DFT results

compound; symmetry; case; functional; distance from the Pd atom to its nearest neighbour, F (charge +4) [Å]; distance from the Pd atom to its nearest neighbour, F (charge +3) [Å]; distance from the Pd atom to its nearest neighbour, F (charge +2) [Å]; distance from the Pd atom to its nearest neighbour, F (charge +1) [Å]; distance from the Pd atom to its nearest neighbour, F (charge 0) [Å]; distance from the Pd atom to its nearest neighbour, Ca (charge -2) [Å]
CaF2; Fm-3m; interstitial Pd; DD-RSH-CAM; 1.86; 2.12; 2.15; 2.19; 2.47; 2.52